{"formula": "α-tin(II) oxide", "sg": "P4/nmm", "case": "indium atom occupying a tin lattice site, 12.5% In doping", "xc": "LAK", "density of states within about 0.4 eV of the Fermi level [states/eV per atom]": 0.103}
{"formula": "cubic perovskite yttrium monoaluminate", "sg": "Pm-3m", "xc": "HSE06@PBE", "calculated band gap [eV]": 4.67}